At the HSE12 level, PdHgIn4 (P4/mmm) shows an electronic DOS in a window of about ±0.2 eV centered on the Fermi energy of 0.279 states/eV per atom.
At the r2SCAN+rVV10 level, scandium selenide (ScSe) (P6$_{3}$/mmc, #194) (on the lattice of ScTe) shows an electronic DOS in a window of about ±0.2 eV centered on the Fermi energy of 0.824 states/eV per atom, a modulus of rigidity (Hill average) of 26.21 GPa, a polycrystalline Young's modulus (Hill) of 60.50 GPa, a stiffness matrix element C11 of 56.95 GPa, a stiffness matrix element C12 of -1.60 GPa and a stiffness matrix element C13 of 23.83 GPa.
According to GGA-PBEsol, intermetallic CaEuMg$_{4}$Cu$_{4}$ (P-1, #2) has an electronic DOS in a window of about ±0.2 eV centered on the Fermi energy of 0.764 states/eV per atom, a degree of spin polarisation around E$_{F}$ of 37.31 % and a maximum atom-resolved spin moment of 6.764 μ_B.
According to r²SCAN, intermetallic Ta$_{3}$V$_{4}$ (I4/mmm, #139) has an electronic DOS in a window of about ±0.2 eV centered on the Fermi energy of 1.546 states/eV per atom, a modulus of rigidity (Hill average) of 43.29 GPa, a polycrystalline Young's modulus (Hill) of 121.0 GPa, a stiffness matrix element C11 of 277.3 GPa, a stiffness matrix element C12 of 155.2 GPa and a stiffness matrix element C13 of 154.6 GPa.